Computed values

compound, symmetry, case, method, remark, result
"bare α-quartz SiO2(0001), closed by siloxane bridges", -, "band of the Hf-Cl stretch of Cl bonded to Hf (one mode per cell) at the reacting site after the step HfCl4 → HfCl3* + Cl*, 1.4 nm² cell", rev-vdW-DF2, such values missed their lab check in r2SCAN+rVV10; the product may have lower forms, band position (harmonic approximation) 380 cm-1
"hydroxylated α-Al2O3(0001), with 15.3 bridging OH per nm²", -, "band of the O-H stretch of hydrogen-bonded OH bonded to two Al (one mode per cell) at the reacting site after the step O-H* + SiMe2(NMe2)2 → O-SiMe2(NMe2)* + HNMe2, 1.4 nm² cell", rev-vdW-DF2, such values missed their lab check in r2SCAN+rVV10; the product may have lower forms, band position (harmonic approximation) 3022 cm-1
beta-Si3N4, P63/m, "C on N's site next to P on Si's site, charge 0, C1 symmetry, local vibrational mode: the highest of 2", PBEsol at r2SCAN's lattice, may lie within the host's longitudinal optical band, harmonic wavenumber ν̃ 1152 cm-1
(2×1)-reconstructed Si(100) surface with each dimer capped by one OH and one H and all OH on the same side of the row, -, "band of the Mo-Cl stretch of Cl bonded to Mo (mixed with the skeletal bend at Mo bonded to Cl and three O; one mode per cell) at the reacting site after the step O-H* + MoO2Cl2 → O-MoO2Cl* + HCl, 1.2 nm² cell", PBEsol, the product may have lower forms, band position (harmonic approximation) 420 cm-1